LaPt2 contact on GaAs(001)
functional: r²SCAN with HSE06 band edges
remark: this method failed its lab check
n-SBH: 0.53 eV
p-SBH: 0.69 eV

hexagonal NiAs(10-10)/rhombohedral CuRhO2(01-12)
functional: r²SCAN+rVV10
minimum interfacial distance: 1.85 Å
dipole potential step across the interface: 0.25 eV

tetragonal W5Si3(100)/tetragonal MnF2(100)
functional: r²SCAN+rVV10
remark: this method failed a lab check: work of separation
work of separation: 0.94 J/m²

Ho contact on AlGaAs2(110)
functional: r2SCAN meta-GGA
interfacial energy per unit area (γ_int): -3.19 J/m²